bare Pt(111), inhibitor layer of aniline (bound by aniline → aniline*), 1.67 nm² cell, 0.6 molecules per nm² by r²SCAN+rVV10 -> average length of the C–Pt bonds anchoring the molecules to the surface 2.20 Å, mean Bader (QTAIM) charge of a molecule's largest adsorbed fragment 0.34 e, shift in the slab cell's dipole moment on inhibitor coverage, relative to the uninhibited surface (positive end towards vacuum counted as positive) 0.99 e Å